First-principles data

Within PBEsol+D3(BJ), the (100) surface plane of Ga$_5$P$_2$As$_2$Sb (space group C2, No. 5) (17.9 Å thick film) is found to have an ionization potential of 4.71 eV.

Within r2SCAN, the neutral titanium vacancy (V$_{Ti}$) (site 4 of 4) in Ti$_4$GeSb$_7$ (space group Pm, No. 6) (24-atom supercell) is found to have a mean outward shift of the defect site's first shell of neighbours of -0.006 Å and a largest shift of a host atom of 0.129 Å.